formula & system & theory & remark & quadrupole coupling C_Q of ⁶⁷Zn [MHz] & field-gradient asymmetry η \\
\hline
amorphous form of InGaZnO$_4$ & Zn atom (bonded to 4 O; 2.25 Å from the defect) at an O vacancy (charge +2; the missing O was bonded to 3 In and 1 Zn; nearest metals In at 2.1 Å, Zn at 2.2 Å, In at 2.4 Å, In at 2.9 Å and Ga at 3.0 Å) & DFT (r2SCAN) & such values missed their lab check; a learned potential made the glass & 24.0 & 0.53 \\